Simulation summary

[transition-state theory on rev-vdW-DF2//r²SCAN+rVV10] amorphous SiO2 with 4.1 OH per 100 Å² of surface, reaction O-[C5H13O2Si]* + Ru(EtCp)2 → O-Ru(EtCp)* + [C5H13O2Si]EtCp (Ru(EtCp)2 = bis(ethylcyclopentadienyl)ruthenium) at a full inhibitor layer of trimethoxy(propyl)silane (bound by Si(nPr)(OMe)3 + H* → SiC5H13O2* + CH4O; 2.8 per nm²), surface cell area 1.45 nm², p = 10 Pa (remark: not checked against measurements; from a constrained structure, not a true saddle; one patch of a glass that a learned potential made; the final products' energy is unknown; the slab has a lower form; with estimated vibrations): log10(r_net / s⁻¹) per site at 150 °C, competing reactions neglected = -65.4, log10(r_net / s⁻¹) per site at 250 °C, competing reactions neglected = -53.6, log10(r_net / s⁻¹) per site at 350 °C, competing reactions neglected = -45.5